Relaxed structures from a DFT study of an ordered monolayer of the phosphonic acid C2H7O3P (R-PO(OH)2 → RPO3H* + ½ H2, R = ethyl) on bare Cu(100)

They can include metastable forms, forms that only their symmetry keeps from distorting, and reference structures, such as a clean host or a free molecule. Many lattices were held, and may come from another functional. Learned potentials proposed many of the starting structures, and made any amorphous part.

A slab (4 C, 28 Cu, 12 H, 6 O and 2 P atoms), relaxed in rev-vdW-DF2 with the first 14 atoms held:
52
Lattice="-7.5525 2.5175 0 -2.5175 -5.035 0 0 0 30" pbc="T T F"
Cu -3.776 -3.776 1
Cu -8.811 -1.259 1
Cu -6.294 -1.259 1
Cu -3.776 -1.259 1
Cu -1.259 -1.259 1
Cu -6.294 1.259 1
Cu -3.776 1.259 1
Cu -7.553 -2.517 2.78
Cu -5.035 -2.518 2.78
Cu -2.518 -2.518 2.78
Cu -7.553 0 2.78
Cu -5.035 0 2.78
Cu -2.518 0 2.78
Cu 0 0 2.78
Cu -3.784 -3.787 4.617
Cu -8.81 -1.253 4.624
Cu -6.283 -1.241 4.621
Cu -3.758 -1.246 4.65
Cu -3.793 1.242 4.641
Cu -1.259 -1.271 4.663
Cu -6.298 1.258 4.666
Cu -5.035 -2.515 6.34
Cu -7.527 -2.54 6.428
Cu -0.007 -0.007 6.418
Cu -2.549 -2.51 6.463
Cu -7.551 0.03 6.467
Cu -5.043 -0.008 6.511
Cu -2.496 0.015 6.491
O -7.552 -1.329 8.089
O -2.533 -3.487 8.303
O -2.463 -0.205 8.462
O -4.988 0.333 8.537
P -8.783 -1.394 9.026
H -3.565 -2.446 9.176
H -5.855 1.438 9.154
P -3.755 -0.247 9.273
O -8.938 -2.855 9.601
O -4.072 -1.755 9.709
H -8.411 0.7 10.014
C -8.53 -0.313 10.436
H -5.981 -3.296 10.473
H -6.419 -0.789 10.685
C -3.564 0.69 10.801
H -1.914 -2.834 11.019
H -1.43 0.309 11.059
C -7.328 -0.701 11.298
H -4.507 0.611 11.368
C -2.358 0.282 11.651
H -7.495 -1.664 11.803
H -2.477 -0.735 12.055
H -7.152 0.067 12.068
H -4.761 -4.062 12.499
